{"formula": "[WO2(H2SiO4)(H3SiO4)(OH)(H2O)]2- (solvent: water)", "case": "distorted octahedral, singlet, ligand bound by 2 O, protonated at O ×5; ligand, in any protonation state: silicate", "xc": "ωB97M-V/SMD//B3LYP-D4 with no outer waters", "intrinsic atomic orbital charge on the most positive H [e]": 0.421}